Simulation summary

Calculations on the (001) surface of HfTiSi4 (C2/m) (19.2 Å film) with r²SCAN (remark: doubtful: it includes the strain energy of another functional's geometry) yield a surface formation energy of 1.5 J/m².
With EAM (force field), we obtain for the tetragonal CoNiCu(110) surface (No. 107) (3.5 Å thick layer) a surface formation energy of 1.9 J/m².
Calculations on the rhombohedral Al2PAs(11-20) surface (No. 160) (9.9 Å thick layer) with PBEsol yield a surface formation energy of 0.9 J/m².
Calculations on the hexagonal NaSnSb(10-10) surface (No. 186) (3.7 Å thick layer) with PET-OMAD-S (machine-learned potential) yield a surface formation energy of 0.4 J/m².
Calculations on the tetragonal indium monotelluride(101) surface (5.5 Å thick layer) with PET-OMat-S (machine-learned potential) yield a surface formation energy of 0.1 J/m².
Calculations on the (10-10) surface of wurtzite GaN (P63mc) (5.5 Å film) with Tersoff (force field) yield a surface formation energy of 1.9 J/m².
Calculations on the (001) surface of orthorhombic barium carbonate (BaCO3) (No. 62) (13.3 Å thick layer) with PBE+D3(BJ) yield a surface formation energy of 0.7 J/m².
Calculations on the tetragonal CrFeAs(100) surface (No. 129) (8.9 Å thick layer) with MACE-MPA-0 (machine-learned potential) yield a surface formation energy of 1.4 J/m².
Calculations on the wurtzite gallium phosphide(11-20) surface (No. 186) (3.8 Å thick layer) with PBEsol yield a surface formation energy of 0.7 J/m². As measured, GaP (F-43m) has a surface energy of 2.6 J/m² (single crystal, (100) face, indentation bend fracture).
Calculations on the rhombohedral Hf3ZrN4(11-20) surface (No. 166) (8.0 Å thick layer) with PET-OMat-S (machine-learned potential) yield a surface formation energy of 2.2 J/m².
With PBE, we obtain for the (11-20) surface of HfZrN2 (P-6m2) (9.5 Å film) a surface formation energy of 2.5 J/m².
With PET-OMat-S (machine-learned potential), we obtain for the monoclinic Ni2GeSi(001) surface (No. 11) (17.3 Å thick layer) a surface formation energy of 1.3 J/m².
With PBEsol, we obtain for the (100) surface of BaCoNiAs2 (I-4m2) (6.1 Å film) (remark: doubtful: it includes the strain energy of another functional's geometry) a surface formation energy of 1.1 J/m².
Calculations on the (010) surface of orthorhombic titanium digermanide (TiGe2) (No. 71) (5.3 Å thick layer) with r²SCAN (remark: doubtful: it includes the strain energy of another functional's geometry) yield a surface formation energy of 1.4 J/m².
With PBE, we obtain for the orthorhombic Ta2WMo3(010) surface (No. 38) (9.2 Å thick layer) a surface formation energy of 2.7 J/m².
With LDA, we obtain for the cubic silver oxide(111) surface (5.4 Å thick layer) (remark: doubtful: it includes the strain energy of another functional's geometry) a surface formation energy of 0.8 J/m².
Calculations on the (11-20) surface of nickeline (nickel arsenide) (No. 194) (9.1 Å thick layer) with LDA (remark: doubtful: it includes the strain energy of another functional's geometry) yield a surface formation energy of 1.3 J/m².
With PBEsol, we obtain for the (100) surface of Fe2SeTe (Pmmn) (5.8 Å film) a surface formation energy of 0.9 J/m².
Calculations on the hexagonal Ca4Sb2Se(11-20) surface (No. 187) (5.0 Å thick layer) with MACE-MPA-0 (machine-learned potential) yield a surface formation energy of 0.5 J/m².
With PBE, we obtain for the (10-10) surface of hexagonal zinc telluride (ZnTe) (No. 181) (9.9 Å thick layer) (remark: doubtful: it includes the strain energy of another functional's geometry) a surface formation energy of 0.3 J/m². In experiments on ZnTe (F-43m), the surface energy is 0.56 J/m² ((110) face, fracture energy, fracture experiments).
Calculations on the (010) surface of LaAu (Cmcm) (22.7 Å film) with PBE (remark: doubtful: it includes the strain energy of another functional's geometry) yield a surface formation energy of 0.9 J/m².
With PBE, we obtain for the monoclinic Li3Mg2(100) surface (No. 12) (14.4 Å thick layer) a surface formation energy of 0.8 J/m².
Calculations on the (100) surface of SnSi2 (I4/mmm) (6.7 Å film) with PBE (remark: doubtful: it includes the strain energy of another functional's geometry) yield a surface formation energy of 0.2 J/m².
Calculations on the FeB-type titanium monosilicide(001) surface (10.0 Å thick layer) with PBEsol (remark: doubtful: it includes the strain energy of another functional's geometry) yield a surface formation energy of 2.7 J/m².